Simulation summary

Calculations on the reaction HfCl4 → HfCl3* + Cl* (dissociative adsorption) on bare m-WO<sub>3</sub>(001) (cell cross-section 1.08 nm² parallel to the surface) with RPBE//r2SCAN+rVV10 (remark: not checked against measurements) yield a pre-reaction adsorption energy, negative when bound of 0.24 eV and a reaction energy ΔE, separated reactants → product of 1.21 eV.
Calculations on the reaction Ge-H* + AlMe3 → Ge-Me* + AlHMe2 (ligand's swap with surface hydrogen) on Ge(100)-(2×1), with one H on each dimer atom (1.28 nm² cell) with rev-vdW-DF2//r2SCAN+rVV10 (remark: not checked against measurements) yield a pre-reaction adsorption energy, negative when bound of -0.52 eV, a ΔE<sub>rxn</sub> from the separated reactants to the separated products of 0.12 eV, an energy of reaction from isolated reactants to adsorbed products, before any product desorbs of -0.39 eV and a desorption energy E<sub>des</sub> (gaseous product) of 0.51 eV.
With ωB97M-V//r2SCAN+rVV10, we obtain for the reaction H2O(g) + H* → OH* + H2(g) (exchange with a surface group; the molecule's H atom bonds to the surface group's H atom, and the rest of the molecule stays on the surface) at a surface Al atom on otherwise uncovered (10-10) surface of AlN (cell cross-section 1.23 nm² parallel to the surface) (remark: not checked against measurements) a pre-reaction adsorption energy, negative when bound of -1.51 eV, a ΔE<sub>rxn</sub> from the separated reactants to the separated products of -1.14 eV, an energy of reaction from isolated reactants to adsorbed products, before any product desorbs of -1.39 eV and a desorption energy E<sub>des</sub> (gaseous product) of 0.25 eV.
With HSE06-D3(BJ)//r2SCAN+rVV10 with a CCSD(T) cluster correction, we obtain for the reaction O-Si(NMe2)3* + NH3 → O-Si(NH2)(NMe2)2* + HNMe2 (co-reactant's ligand exchange; following O-H* + Si(NMe2)4 → O-Si(NMe2)3* + HNMe2; the grafted Si is bonded to one O of the surface) on α-cristobalite SiO2(101) with 4.9 single silanols per nm² (1.63 nm² cell) (remark: not checked against measurements) a reactant E<sub>ad</sub> (negative for exothermic adsorption) of -0.59 eV, a ΔE<sub>rxn</sub> (separated reactants → separated products) of -0.01 eV, an E(adsorbed products before desorption) − E(separated reactants) of -0.54 eV and a desorption energy of the gaseous byproduct of 0.53 eV.
With HSE06-D3(BJ)//r2SCAN+rVV10, we obtain for the etch step (*C)3CH + O(g) → (*C)3C• + OH(g) (O• taking H) on C(111):H diamond surface, one H per top C atom (simulation cell with a 0.88 nm² cross-section parallel to the surface) (remark: not checked against measurements; the gas has taken charge in one state, which semilocal DFT tends to put too low) a binding energy of the reactant on the surface before reaction (negative if bound) of -0.13 eV.
Calculations on the reaction O-H* + InCp → O-In* + CpH (first ligand exchange) on amorphous InGaZnO<sub>4</sub> with a surface OH density of 6.9 nm⁻² (calculated in a cell of 1.16 square nanometers) with HSE06-D3(BJ)//r2SCAN+rVV10 (remark: not checked against measurements; a ligand has slipped in that state; one patch of a glass that a learned potential made) yield a reactant E<sub>ad</sub> (negative for exothermic adsorption) of -0.92 eV.
Calculations on the reaction NH3(g) + CH3* → NH2* + CH4(g) (exchange with a surface group; the molecule's H atom bonds to the surface group's C atom, and the rest of the molecule stays on the surface) at a surface B atom next to N on otherwise uncovered (10-10) surface of GaN (N-H at a neighbouring site, 1.32 nm² periodic surface cell) with RPBE//r2SCAN+rVV10 (remark: not checked against measurements) yield a pre-reaction adsorption energy, negative when bound of -1.00 eV, a ΔE<sub>rxn</sub> from the separated reactants to the separated products of -0.81 eV, an energy of reaction from isolated reactants to adsorbed products, before any product desorbs of -0.70 eV and a desorption energy E<sub>des</sub> (gaseous product) of -0.11 eV.
With HSE06-D3(BJ)//r2SCAN+rVV10, we obtain for the etch step SF6(g) → F (on 1 Hf) + SF5 (on 1 Hf and 1 O) (SF6 breaking its S-F bond) on bare amorphous HfO2 (1.19 nm² cell) (remark: not checked against measurements; one patch of a glass that a learned potential made) a binding energy of the reactant on the surface before reaction (negative if bound) of -0.45 eV, a ΔE<sub>rxn</sub> (separated reactants → product) of -1.94 eV and a reaction energy of the same dissociation from separated reactants to the lowest-energy product found (bonding may differ from the equation) of -2.20 eV.
With HSE06-D3(BJ)//r2SCAN+rVV10, we obtain for the reaction BCl3 → BCl2* + Cl* (dissociative adsorption) on bare β-Si3N4(0001) (calculated in a cell of 1.50 square nanometers) (remark: not checked against measurements) a reactant E<sub>ad</sub> (negative for exothermic adsorption) of -2.03 eV and a product energy relative to the isolated reactants of -4.61 eV.
Calculations on the reaction PH2C(CH3)3(g) → PHC(CH3)3* + H* (dissociative adsorption; PHC(CH3)3 goes to the Al atom and H to the As atom) at two bonded surface atoms (bare Al and bare As) on clean AlAs(110) surface (calculated in a cell of 1.36 square nanometers) with rev-vdW-DF2//r2SCAN+rVV10 (remark: not checked against measurements) yield a reactant E<sub>ad</sub> (negative for exothermic adsorption) of -1.26 eV and a product energy relative to the isolated reactants of -0.46 eV.
With RPBE//r2SCAN+rVV10, we obtain for the reaction B(C2H5)3(g) → B(C2H5)2* + C2H5* (dissociative adsorption; B(C2H5)2 goes to the N atom and C2H5 to the Ga atom) at two top atoms that face each other across a trough (bare Ga and bare N) on clean GaN(10-10) surface (cell cross-section 1.32 nm² parallel to the surface) (remark: not checked against measurements) a pre-reaction adsorption energy, negative when bound of 0.24 eV and a reaction energy ΔE, separated reactants → product of -0.13 eV.
Calculations on the reaction TiCl4 → TiCl3* + Cl* (dissociative adsorption) on bare Co(0001) (0.84 nm² cell) with r2SCAN+rVV10 (remark: not checked against measurements) yield a pre-reaction adsorption energy, negative when bound of -2.69 eV, a reaction energy ΔE, separated reactants → product of -2.68 eV and a reaction energy ΔE, separated reactants → product, at the most favorable site found of -2.75 eV.
Calculations on the ligand transfer F* + Al(C2H5)3 → C2H5* + AlF(C2H5)2, which hands C2H5 to a top Zr atom (originally bonded to 6 F) on ZrF<sub>4</sub>(-111) in the β phase (simulation cell with a 1.80 nm² cross-section parallel to the surface) with RPBE//r2SCAN+rVV10 (remark: not checked against measurements) yield a binding energy of the reactant on the surface before reaction (negative if bound) of 0.29 eV, a ΔE<sub>rxn</sub> (separated reactants → separated products) of 0.43 eV, an energy of reaction from the isolated reactants to the adsorbed products, without desorption of 0.59 eV and a desorption energy of the product molecule of -0.15 eV.
Calculations on the reaction O-H* + Si2Cl6 → O-Si(SiCl3)Cl2* + HCl (first ligand exchange; SiCl3 = trichlorosilyl) on hydroxylated (001) surface of anatase TiO<sub>2</sub>, bearing 4.7 terminal OH groups per square nanometre (cell cross-section 1.28 nm² parallel to the surface) with RPBE//r2SCAN+rVV10 (remark: not checked against measurements; a more strongly bound state lies off this path) yield a pre-reaction adsorption energy, negative when bound of 0.48 eV.
With HSE06-D3(BJ)//r2SCAN+rVV10, we obtain for the reaction H2O(g) → OH* + H* (dissociative adsorption; OH goes to the In atom and H to the Sb atom) at two bonded surface atoms (bare In and bare Sb) on clean InSb(110) surface (cell cross-section 1.80 nm² parallel to the surface) (remark: not checked against measurements) a pre-reaction adsorption energy, negative when bound of -0.70 eV and a reaction energy ΔE, separated reactants → product of 0.51 eV.
With ωB97M-V//r2SCAN+rVV10 with a CCSD(T) cluster correction, we obtain for the reaction GeCl2(g) + H* → GeHCl2* (insertion in a surface bond) at a surface Sn atom next to Ge on hydrogen-passivated germanium (001) surface with 2×1 periodicity (cell cross-section 2.56 nm² parallel to the surface) (remark: not checked against measurements) a pre-reaction adsorption energy, negative when bound of -0.74 eV and a reaction energy ΔE, separated reactants → product of -1.29 eV.